Simulation summary

With mBJ, we obtain for strontium vanadium oxide (Sr3V2O8) (R-3m, rhombohedral) (remark: doubtful) a directionally averaged hole effective mass (harmonic mean) of 2.683 m_e.
With LDA, we obtain for C54 TiGe2 (Fddd, orthorhombic) (+0.5% biaxial strain in the (010) plane) a density of states within about 0.2 eV of the Fermi energy of 0.373 states/eV per atom.
With r2SCAN+D4, we obtain for ordered Mg0.25Zn0.75S (P3m1, trigonal) a formation energy of -1.19 eV per atom.
With MACE-MPA-0 (machine-learned potential), we obtain for Ti2Zn3Al3 (Pmmm) an atomic volume of 15.1 Å³ per atom.
With PBEsol+DMFT, we obtain for strontium palladium iron phosphide (SrPdFeP2) (F222, orthorhombic) a largest paramagnetic-state d-shell local moment at long times of 1.325 μB, a highest instantaneous on-site magnetic moment of the d electrons of 2.089 μB and a mass enhancement m*/m of 2.808.
Calculations on the Fe-Rh-Au-Ga compound FeRh4AuGa2 (P4/mmm, tetragonal) with GGA-PBEsol yield an atomic volume of 13.9 Å³ per atom.
Calculations on Cs2K2HgSb2 (R-3m) with PET-MAD-S 1.6 (machine-learned potential) yield a formation energy of -0.58 eV per atom.
When Fe0.6Ni0.4 (alloy, Fm-3m) is measured, the ordered moment is 2.44 μB (polycrystal, for Fe, 298 K, disordered, neutron scattering). Calculations on the Fe-Ni compound Fe3Ni2 (R-3m, rhombohedral) with r²SCAN yield a density of states within about 0.2 eV of the Fermi energy of 0.863 states/eV per atom, a spin polarization near E_F of -68.66 % and a largest on-site spin moment of 2.915 μB.